Simulation summary

Within r2SCAN, hexagonal Zr4SiC2P (P-6m2) is found to have a lightness in the CIE L*a*b* color space of 76, a redness (a*) of 4, a CIELAB b* of 6 and a C* of 7.